First-principles data

Cs2SrV4O12 (space group P4/mmm) by r2SCAN -> field gradient Vzz (Cs) -4.30 ×10²¹ V/m², field gradient's asymmetry (Cs) 0.70, quadrupole coupling size (Cs) 0.356 MHz, highest NQR line (Cs) 0.072 MHz, field gradient Vzz (Sr) -0.57 ×10²¹ V/m², field gradient's asymmetry (Sr) 0.00
Ni7UO2(BO4)2(BO3)2 (space group Pnnm, #58) by r²SCAN+U -> energy above hull 0.0 meV/atom, density 5.89 g/cm³
TiV4Al (space group Cmmm, #65) by r2SCAN -> volume 14.8 Å³/atom
BaFe2OS2 (space group Pmmn) by r2SCAN -> hole mass (along c) 5.6 m_e, hole mass (along a) 13 m_e, hole mass (along b) 25 m_e
Na3Tl3MgCl8 (space group R-3m, #166) by r²SCAN+rVV10 -> formation energy -1.76 eV/atom
Cu4MnCl6F (space group F-43m, #216) by r²SCAN+U -> plasma frequency 0.68 eV, rms Fermi velocity 0.74 ×10⁵ m/s, resistivity times mean free path 95.1 ×10⁻¹⁶ Ω m², spin polarisation of current 100 %
Ti5AgZn4 (space group P4/mmm) by r2SCAN -> nearest neighbours (Ti–Zn) 2.76 Å, nearest neighbours (Ag–Ag) 2.83 Å
Ac2PH2Cl (space group P-3m1, #164) by r2SCAN -> mean Bader basin volume (Ac) 24.5 Å³, mean Bader basin volume (P) 31.4 Å³, mean Bader basin volume (H) 10.1 Å³, mean Bader basin volume (Cl) 27.7 Å³
TaV2InC2 (space group P63/mmc, #194) by r2SCAN -> nearest neighbours (V–C) 2.03 Å, nearest neighbours (Ta–C) 2.23 Å, nearest neighbours (V–In) 2.93 Å
CuAg8 (space group I4/mmm, #139) by r2SCAN -> calculated band gap 0.00 eV
Ba2Ga2Ge2P (space group C2/m) by r2SCAN -> resistivity times mean free path along worst axis 142 ×10⁻¹⁶ Ω m²
RbLiCrO4 (space group P31c, #159) by r2SCAN -> gap slope with pressure 8.4 meV/GPa, calculated gap slope with log volume -0.27 eV, calculated least direct gap slope with log volume -0.19 eV, hydrostatic bulk modulus 32.2 GPa
Cs2Ag2PaTe4 (space group C222, #21) by r²SCAN+rVV10 -> largest spin moment within a sphere 0.87 μB
La6SbP2Te3 (space group C2/m, #12) by r²SCAN+rVV10 -> permittivity at 633 nm (ε1) 7.5, permittivity at 633 nm (ε2) 3.1
Ag2CuTaTe4 (space group P-42m) by r²SCAN+rVV10 -> electron effective mass 1.10 m_e
Sc5Pt4Al (space group P4/mmm) by r2SCAN -> elastic constant (C11) 173 GPa, elastic constant (C12) 105 GPa, elastic constant (C13) 109 GPa, elastic constant (C33) 144 GPa, elastic constant (C44) 59.3 GPa, elastic constant (C66) 62.9 GPa
Sc8IrPd2 (space group C2/m) by r2SCAN -> reflectance (450 nm) 40 %, reflectance (550 nm) 48 %, reflectance (633 nm) 49 %, reflectance (650 nm) 50 %
Yb2AlGe3 (space group Pnma) by r2SCAN -> mean Bader basin volume (Yb) 16.7 Å³, mean Bader basin volume (Al) 9.9 Å³, mean Bader basin volume (Ge) 28.4 Å³
CrFeB3 (space group Cmcm) by r2SCAN -> bulk modulus 245 GPa
Ac2RhSi3 (space group Fmmm, #69) by r2SCAN -> volume 23.5 Å³/atom
C3H14AgClN6OS3 (space group P-1, #2) by r²SCAN+rVV10 -> electron effective mass 3.90 m_e
Rb3EuV2O8 (space group P-3m1, #164) by r²SCAN shifted to the HSE06 gap -> refractive index at long wavelengths 1.77, electronic permittivity 3.12, refractive index at 589 nm 1.80, birefringence at long wavelengths 0.029, birefringence at 589 nm 0.023, Abbe number 29
Ca2RhSnGe (space group C2/m, #12) by r2SCAN -> colour CIELAB (L*) 72, colour CIELAB (a*) -1, colour CIELAB (b*) -2, colour CIELAB (C*) 3
CeEu4S5 (space group I4/mmm, #139) by r2SCAN -> site moments (Ce) 1.05 μB
Hf3Cu4Ga4 (space group Immm) by r2SCAN -> electrons per atom (filled shells, Hf 5d) 3.1, band centre from the Fermi level (filled shells, Hf 5d) -2.22 eV, electrons per atom (filled shells, Cu 3d) 9.7, band centre from the Fermi level (filled shells, Cu 3d) -3.43 eV, electrons per atom (filled shells, Ga 4s) 1.1, band centre from the Fermi level (filled shells, Ga 4s) -7.04 eV
CaAg3Te3 (space group R-3) by r²SCAN+rVV10 -> colour CIELAB (L*) 48, colour CIELAB (a*) -3, colour CIELAB (b*) -15, colour CIELAB (C*) 15
LiCmCl4 (space group I41/a, #88) by r2SCAN -> quadrupole coupling size (Cl) 12.1 MHz, highest NQR line (Cl) 6.27 MHz
Ca6PdAg5 (space group Cmmm, #65) by r2SCAN -> elastic constant (C11) 65.7 GPa, elastic constant (C12) 26.2 GPa, elastic constant (C13) 34.3 GPa, elastic constant (C22) 68.2 GPa, elastic constant (C23) 33.8 GPa, elastic constant (C33) 59.8 GPa
C18H48Ge4Si (space group R3, #146) by HSE06 -> calculated band gap 5.67 eV
NbIBrCl2 (space group Immm, #71) by r²SCAN+rVV10 -> mean Bader basin volume (Nb) 13.2 Å³, mean Bader basin volume (I) 38.6 Å³, mean Bader basin volume (Br) 32.9 Å³, mean Bader basin volume (Cl) 29.4 Å³
Li2CuAl2 (space group R-3m) by r2SCAN -> formation energy -0.25 eV/atom
LiTbP4O12 (space group C2/c, #15) by r2SCAN -> hole mass (at 4° from c) 17 m_e, hole mass (at 4° from the normal to the bc plane) 23 m_e, hole mass (along b) 34 m_e